| formula | space group | method | remark | result |
|---|---|---|---|---|
| Mn2Au4Pd3 | C2/m | PET-OMat-S (machine-learned potential) | not the ground state | Hill-averaged shear modulus GH 40.25 GPa; VRH Young's modulus 109.3 GPa; Poisson's ratio (Hill) 0.358; isotropic aggregate VP 3.638 km s⁻¹; transverse wave speed cT in a polycrystalline solid 1.710 km s⁻¹; ΘD (elastic) 225.9 K |
| TaFeCo4 | No. 216 | PET-OMat-S (machine-learned potential) | - | Hill-averaged shear modulus GH 71.83 GPa; VRH Young's modulus 190.7 GPa; elastic tensor component C11 263.2 GPa; elastic tensor component C12 144.3 GPa; elastic tensor component C44 81.55 GPa; Poisson's ratio (Hill) 0.327 |